Simulation summary

With DFT (r2SCAN), we obtain for Er4Pt3 (01-12) [R-3m, #166] a γ_surf of 1.17 J/m2.

With DFT (r2SCAN), we obtain for the (110) surface of Nb4BeAs [P4/mcc] a γ_surf of 2.40 J/m2.

With DFT (r2SCAN), we obtain for CaLiPtSn (110) [F-43m, #216] (remark: perhaps lowered by a distortion) a γ_surf of 0.68 J/m2.

Calculations on Cu4KSe3 (001) [P4/mmm, #123] (another cut) with DFT-PBE yield a γ_surf of 0.48 J/m2.

Calculations on LaPt (110) [Pm-3m, #221] with DFT (r2SCAN) yield a γ_surf of 0.76 J/m2.

With DFT-PBE, we obtain for Al4Ca (112) [I4/mmm, #139] a γ_surf of 0.68 J/m2.

With r2SCAN+rVV10, we obtain for Cd2I6Sr (0001) [P-31m, #162] a γ_surf of 0.09 J/m2.

With DFT (r2SCAN), we obtain for B2 LaS (100) a γ_surf of 0.97 J/m2.

When V (bcc, Im-3m) is measured, the mean surface energy is 2.5 J/m². With DFT (r2SCAN), we obtain for body-centered cubic V (211) a γ_surf of 2.97 J/m2.

Calculations on CsIr2Sb2 (001) [I4/mmm, #139] with r2SCAN+rVV10 yield a γ_surf of 0.42 J/m2.

With DFT-PBE, we obtain for AlB2-type Si2Th (10-10) a γ_surf of 0.97 J/m2.

With DFT (r2SCAN), we obtain for As9Ga8Zn (101) [I-4m2, #119] a γ_surf of 0.88 J/m2.

With r2SCAN+rVV10, we obtain for F5H4K (110) [I-42m, #121] a γ_surf of 0.18 J/m2.

With DFT (r2SCAN), we obtain for P2Pt3 (101) [Ibam, #72] a γ_surf of 1.15 J/m2.

Calculations on Mg2PdSr (130) [Cmcm, #63] with r2SCAN+rVV10 yield a γ_surf of 0.81 J/m2.

Calculations on ClCuO2Sr2 (0001) [R-3m, #166] with r2SCAN+rVV10 yield a γ_surf of 0.69 J/m2.

Calculations on the (101) surface of D022-TiGa3 [I4/mmm] with r2SCAN+rVV10 yield a γ_surf of 1.63 J/m2.

Calculations on CuPt3 (010) [Cmmm, #65] with DFT (r2SCAN) yield a γ_surf of 2.01 J/m2.

Calculations on AlCo3O6 (10-14) [R3, #146] (no spin) with DFT (r2SCAN) (remark: may be polar) yield a γ_surf of 2.69 J/m2.

With r2SCAN+rVV10, we obtain for antiperovskite InLa3N (110) [Pm-3m, #221] a γ_surf of 1.18 J/m2.

With DFT-PBE, we obtain for the (111) surface of RhSi2 [Fm-3m] a γ_surf of 1.01 J/m2.

With DFT (r2SCAN), we obtain for the (112) surface of LaNi2Si2 [I4/mmm] (no spin) a γ_surf of 1.41 J/m2.

With r2SCAN+rVV10, we obtain for BaCuN (110) [I4/mmm, #139] a γ_surf of 0.83 J/m2.

With r2SCAN+rVV10, we obtain for PbSc (100) [Fm-3m, #225] a γ_surf of 0.77 J/m2.

Calculations on the (311) surface of LiMg2Si [Fm-3m] (another cut) with DFT-PBE yield a γ_surf of 0.17 J/m2.

With DFT-PBE, we obtain for La3Ru (011) [Pnma, #62] a γ_surf of 0.69 J/m2.

With r2SCAN+rVV10, we obtain for 4H-S2Sn (10-10) a γ_surf of 0.57 J/m2.

Calculations on CuTe2Y (10-10) [P63mc, #186] with r2SCAN+rVV10 yield a γ_surf of 0.52 J/m2.

Calculations on the (010) surface of Li2PdO2 [Immm] with DFT (r2SCAN) yield a γ_surf of 0.74 J/m2.

With DFT (r2SCAN), we obtain for the (101) surface of LaIrGaSnSi [P4/nmm] a γ_surf of 1.05 J/m2.

With r2SCAN+rVV10, we obtain for the (001) surface of LuOs2Si2 [I4/mmm] (another cut) a γ_surf of 2.05 J/m2.

Calculations on RbSe4Ta2 (0001) [P-6m2, #187] (another cut) with DFT-PBE yield a γ_surf of 0.44 J/m2.